Simulation summary

Hf single atom on defective free-standing 1H-TaS$_{2}$ monolayer with one missing Ta atom, at the global minimum of the potential energy surface | rev-vdW-DF2 | absolute out-of-plane displacement from the sheet mid-plane: 0.00 Å | atoms-in-molecules (AIM) charge on Hf: 1.96 e | Hirshfeld spin population of Hf, N↑ − N↓: 0.00 μB | total spin magnetic moment: 0 μB | minimum Hf–S separation: 2.53 Å | minimum Hf–Ta separation: 3.41 Å
one W atom on substrate-free monolayer 1H-MoSe$_{2}$ with a Mo-centred vacancy complex that includes all six Se neighbours, three from each face, at the relaxed adatom position | r2SCAN+rVV10 (remark: this method missed its lab check) | absolute out-of-plane displacement from the sheet mid-plane: 0.51 Å
one Rh atom on a free-standing trigonal-prismatic (1H) MoTe$_{2}$ monolayer lacking one Te atom in the upper face and the Te atom directly beneath it, at the relaxed adatom position | r2SCAN+rVV10 (remark: this method missed its lab check) | absolute out-of-plane displacement from the sheet mid-plane: 1.92 Å
isolated Hf atom on free-standing monolayer 1H-MoS$_{2}$ with one Nb-for-Mo substitution, at the relaxed adatom position | r2SCAN+rVV10 (remark: this method missed its lab check) | absolute out-of-plane displacement from the sheet mid-plane: 3.23 Å